Computed values

formula  symmetry  system  theory  remark  result
Ag-Cu-Zn-Al compound AgCuZnAl  P4mm, no. 99  -  GGA-PBEsol  -  formation energy -0.12 eV per atom
barium iridium zinc nitride Ba₂IrZnN  P4/mmm, no. 123  -  rev-vdW-DF2  without LO-TO splitting  highest zone-center phonon frequency 784 cm⁻¹
Al₆N₂P₂SbAs  P1, no. 1  -  GGA-PBEsol  doubtful: it relaxed to a cell whose proportions differ from the given one's by over 8%  density of states within about 0.4 eV of the Fermi level 0.098 states/eV per atom; shear modulus (Hill average) 47.48 GPa; Young's modulus (Hill average) 122.0 GPa; highest zone-centre vibration of the computed cell 661.7 cm⁻¹; energy of mixing from Al3NPSb and Al3NPAs in the Cm structure 12.14 meV/atom; Poisson's ratio (Hill average) 0.285
lithium thioantimonate (Li₃SbS₄)  P-43m, no. 215  ε_biax = +1% in the (001) plane, all other strains zero  GGA-PBEsol  without LO-TO splitting  highest zone-center phonon frequency 389 cm⁻¹
GeBi4Te7  P-3m1  -  GFN1-xTB (tight binding)  -  lowest optical phonon at the zone centre (negative if imaginary) -152.5 cm⁻¹
scandium zirconium nitride ScZr₃N₄  Cmmm, no. 65  -  GGA-PBEsol  -  lowest optical phonon at the zone centre (negative if imaginary) 169.3 cm⁻¹; electron-phonon coupling constant λ 0.556; electrons' mean free path at 300 K 7.026 nm
Mo-Au-Zn compound MoAu₃Zn₂  P4/mmm, no. 123  with the lattice vectors of MoRh₃Zn₂  LDA  -  calculated band gap 0.00 eV
Li2CaMgCl6  R3  -  r²SCAN  -  lattice constant a 6.479 Å; lattice constant c 17.86 Å; density 2.233 g/cm³; mean distance to the nearest neighbour 2.505 Å; mean distance from Cl to its 4 nearest neighbours 2.614 Å
Cu2CdGeS2Se2  Fmm2  -2.4% biaxial strain in the (001) plane  PET-OMAD-S (machine-learned potential)  -  lowest optical phonon at the zone centre (negative if imaginary) 48.84 cm⁻¹
In₂B₆N₅P₃  P3m1, no. 156  -  GGA-PBEsol  -  density of states within about 0.4 eV of the Fermi level 0.069 states/eV per atom
Ga₃BN₂P₂  P-4m2, no. 115  -  r²SCAN-L  -  volume 13.5 Å³ per atom
HfTeSe  C2/m, no. 12  at 6 GPa  r²SCAN+D3(BJ)  -  longest distance from Te to its first shell of neighbours 2.836 Å; change in volume -13.01 %
SbRh₃  Pm-3m, no. 221  -  r²SCAN  -  calculated band gap 0.00 eV
Fe-Zn compound Fe₃Zn  R-3m, no. 166  -  GGA-PBEsol  -  density of states within about 0.4 eV of the Fermi level 0.910 states/eV per atom; spin polarisation near the Fermi level -2.44 %; largest spin moment on one atom 2.326 μB
Li4OBrI  I4mm  -  GGA-PBEsol  -  lowest optical phonon at the zone centre (negative if imaginary) 71.96 cm⁻¹; mean electronic relative permittivity 3.894; mean lattice thermal conductivity at 300 K 1.764 W/(m K); lattice thermal conductivity across the c axis at 300 K 2.202 W/(m K); lattice thermal conductivity along the c axis at 300 K 0.888 W/(m K); mean lattice thermal conductivity at 300 K with a single isotope of each element 1.774 W/(m K)
YScCu₂O₂S₂  P4mm, no. 99  -  r²SCAN  without LO-TO splitting  highest zone-center phonon frequency 565 cm⁻¹